Computed values

crystal, space group, system, theory, remark, specific surface energy [J m⁻²]
monoclinic Rb2HOBr (010) surface, P21/m, 8.8 Å slab, r²SCAN, -, 0.24
tetragonal BaScSi (100) surface, P4/nmm, 9.5 Å slab, WC, doubtful: it includes the strain energy of another functional's geometry, 0.92